Simulation summary

AuMnC2O6 (R-3, no. 148), at 20 GPa by DFT-r2SCAN => magnetic moment 0.4 Bohr magnetons per atom